Calculated properties

With HSE06 on r2SCAN geometries, we obtain for a Zn atom (neighbours O at 1.97, 2.01, 2.06 and 2.08 Å; nearest metal Ga at 2.84 Å; 2.54 Å from the defect) at an O vacancy (charge +2; the missing O was bonded to 2 In and 2 Zn; nearest metals In at 2.4 Å, Zn at 2.4 Å, In at 2.4 Å, Zn at 2.5 Å and Zn at 3.2 Å) in a-InGaZnO₄ cooled at a rate of 270 × 10¹² K/s (remark: such values missed their lab check; a learned potential made the glass) a ⁶⁷Zn quadrupole coupling constant (C_Q) of -15.4 MHz and an asymmetry ηQ of the quadrupole coupling tensor of 0.76.